Ag on Si's site in beta-Si3N4 [P63/m] (charge +1, spin 2, about Cs symmetry, nucleus: N with 2 Si at 1.76 Å and 1 Ag at 2.03 Å, with the most spin) was studied in DFT-HSE06 (remark: the ground state is unsure), where its smallest-magnitude principal value of the ¹⁴N hyperfine tensor equals 2.76 MHz, its intermediate-magnitude principal value of the ¹⁴N hyperfine tensor equals 12.8 MHz, its ¹⁴N HFC tensor principal value of greatest magnitude equals 29.1 MHz and its core-polarization contribution to the ¹⁴N isotropic hyperfine coupling constant equals -12.0 MHz.